DFT results

[r²SCAN] cubic indium(III) phosphide (F4̄3m): electron band mass = 0.07 mₑ; vs experiment: electron mass = 0.077 m_e (conductivity)
[GGA-PBEsol] Re₃As₂S₃ (P6̄2m): density ρ = 10.58 g/cc, average nearest-neighbour interatomic distance = 2.415 Å, lattice constant a = 6.943 Å, unit-cell edge length c = 3.026 Å, average nearest-neighbor distance at the 14-coordinate As site = 2.834 Å
[PET-MAD-S 1.6 (machine-learned potential)] Ga₃PAsSb (P3m1): formation energy from the elements = -0.35 eV per atom
[GGA-PBE] rhombohedral perovskite caesium germanium chloride, -1.5% (0001) biaxial strain: strain energy = 0.919 meV atom⁻¹, half-trace of the in-plane stress tensor (compression negative) = -0.246 GPa